Computed values

- Ta2NbMoCo12 [#5], neutral Ta vacancy defect (v_Ta), 32-site supercell, all Δμ = 0 relative to the elemental phases: GGA-PBEsol formation energy 5.0 eV
- Sr2MgIr4Ge3 [#115], neutral H in an interstitial position (H_i), 30-site supercell, all Δμ = 0 relative to the elemental phases: SG4 (remark: doubtful: it includes the strain energy of another functional's geometry) formation energy -0.1 eV
- TaRu3 [P63/mmc], neutral Ta vacancy, 24-atom cell, Ru-rich: PET-OMat-S (machine-learned potential) formation energy 3.1 eV
- Li2SrSe2 [P-3m1], neutral Sr interstitial, 30-atom cell, from the pure elements: GGA-PBEsol formation energy 2.4 eV
- CsMgAgSe2 [#12], neutral Ag on the Mg site (Ag_Mg), 30-site supercell, all Δμ = 0 relative to the elemental phases: HSE (remark: doubtful: it includes the strain energy of another functional's geometry) formation energy 3.5 eV
- TaMnB4 [#191], neutral B on the Mn site (B_Mn), 48-site supercell, all Δμ = 0 relative to the elemental phases: TM (remark: doubtful: it includes the strain energy of another functional's geometry) formation energy 4.4 eV
- Mo2Se3Te, neutral Se on the Te site (Se_Te) in a sheet, 36-site supercell, all Δμ = 0 relative to the elemental phases: PET-OMAD-S+D3(BJ) (machine-learned potential) formation energy -0.8 eV
- NiTa2S6, neutral S vacancy defect (v_S) (next to 1 Ni) in a sheet, 27-site supercell, all Δμ = 0 relative to the elemental phases: HSE (remark: doubtful: it includes the strain energy of another functional's geometry) formation energy 2.2 eV
- Zr2FeSi2 [#12], neutral C in an interstitial position (C_i), 30-site supercell, all Δμ = 0 relative to the elemental phases: DFT-LDA (remark: doubtful: it includes the strain energy of another functional's geometry) formation energy 0.7 eV
- Mg6Ag2Ga [#164], neutral Mg vacancy defect (v_Mg) (next to 4 Ag and 10 Mg), 36-site supercell, all Δμ = 0 relative to the elemental phases: HSE (remark: doubtful: it includes the strain energy of another functional's geometry) formation energy 0.1 eV
- MgPtPd4 [#65], neutral B in an interstitial position (B_i), 36-site supercell, all Δμ = 0 relative to the elemental phases: GGA-PBEsol formation energy -1.0 eV
- Fe7Pt [#229], neutral Fe vacancy defect (v_Fe) (next to 6 Fe and 2 Pt), platinum-rich, 32 atoms/cell: r2SCAN+rVV10 (remark: doubtful: it includes the strain energy of another functional's geometry) formation energy 2.0 eV
- Ta2Co3Au2 [#166], neutral Au vacancy defect (v_Au), 28-site supercell, all Δμ = 0 relative to the elemental phases: r2SCAN+rVV10 (remark: doubtful: it includes the strain energy of another functional's geometry) formation energy 0.7 eV
- GeSb2S4 [#160], neutral Ge on the S site (Ge_S) (site 2 of 4), 28-site supercell, all Δμ = 0 relative to the elemental phases: vdW-DF-cx (remark: doubtful: it includes the strain energy of another functional's geometry) formation energy 1.3 eV
- CaPt4Ag [#216], neutral Pt vacancy defect (v_Pt), 24-site supercell, all Δμ = 0 relative to the elemental phases: BEEF-vdW (remark: doubtful: it includes the strain energy of another functional's geometry) formation energy 1.5 eV
- InAlI4 [#11], neutral I vacancy defect (v_I) (site 1 of 6), 24-site supercell, all Δμ = 0 relative to the elemental phases: MACE-MPA-0 (machine-learned potential) (remark: doubtful: it includes the strain energy of another functional's geometry) formation energy 2.2 eV
- SnGeO4 [#12], neutral O vacancy defect (v_O) (next to 1 Ge and 2 Sn), 36-site supercell, all Δμ = 0 relative to the elemental phases: r2SCAN+rVV10 (remark: doubtful: it includes the strain energy of another functional's geometry) formation energy 4.6 eV
- Mg2Ga5 [#139], neutral Ga on the Mg site (Ga_Mg), magnesium-rich, 28 atoms/cell: GGA-PBEsol formation energy 0.9 eV
- Hf3Ge [#1], neutral Hf vacancy defect (v_Hf) (next to 4 Ge), hafnium-rich, 32 atoms/cell: DFT-LDA (remark: doubtful: it includes the strain energy of another functional's geometry) formation energy 3.4 eV
- BaPt3 [#12], neutral Pt vacancy defect (v_Pt) (site 2 of 3), platinum-rich, 36 atoms/cell: GGA-PBEsol formation energy 0.6 eV
- In3Al4P6As [#8], neutral In vacancy defect (v_In) (site 3 of 3), 42-site supercell, all Δμ = 0 relative to the elemental phases: HSE (remark: doubtful: it includes the strain energy of another functional's geometry) formation energy 4.9 eV
- BaCaRh2Ge2 [#99], neutral Rh on the Ge site (Rh_Ge) (site 1 of 2), 24-site supercell, all Δμ = 0 relative to the elemental phases: r2SCAN+SOC (remark: doubtful: it includes the strain energy of another functional's geometry) formation energy 1.9 eV
- Zr6TiBi2 [#157], neutral Zr on the Bi site (Zr_Bi), 27-site supercell, all Δμ = 0 relative to the elemental phases: PET-MAD-S 1.6 (machine-learned potential) formation energy 2.6 eV
- RuCu3S4 [#121], neutral S on the Ru site (S_Ru), 32-site supercell, all Δμ = 0 relative to the elemental phases: PET-OMAD-S (machine-learned potential) (remark: doubtful: the cell isn't fully relaxed) formation energy 1.5 eV